Calculations on Ti₂FeCo₂Ga (Cmcm, orthorhombic) with GGA-PBEsol yield an average DOS within approximately ±0.4 eV of the Fermi level of 1.128 states/eV per atom, a degree of spin polarisation around E_F of -20.41 % and a maximum atom-resolved spin moment of 1.898 μB.
With r2SCAN meta-GGA, we obtain for alpha′-Ag3In (Pm-3m) an average DOS within approximately ±0.4 eV of the Fermi level of 0.297 states/eV per atom.
Calculations on substitutional Bi on the Ta site (Bi_{Ta}) in HfTa₂Nb₄N₇ (C2/m, monoclinic) (1 out of 6) with GGA-PBEsol yield an average DOS within approximately ±0.4 eV of the Fermi level of 0.342 states/eV per atom.
With r²SCAN+D3(BJ), we obtain for substitutional Bi on the Sn site (Bi_{Sn}) in TiSnS₂Te₂ (P3m1, trigonal) (1 out of 4) an average DOS within approximately ±0.4 eV of the Fermi level of 0.352 states/eV per atom.